Simulation summary

[r2SCAN with semicore states] amorphous InGaZnO4 of low density (5.24 g/cm³), O atom (bonded to 2 Ga and 1 Zn at 1.87 to 2.02 Å), defect-free, quenched sample 4 (remark: such values missed their lab check; a learned potential made the glass): ¹⁷O C_Q = 4.34 MHz